Within hybrid DFT (HSE06), Cs₂KNa₃I₆ (Cm) (remark: doubtful: it includes the strain energy of another functional's geometry) is found to have an energy of mixing from CsK2I3 and CsNa2I3 in the P-3m1 structure of 5.604 meV/atom.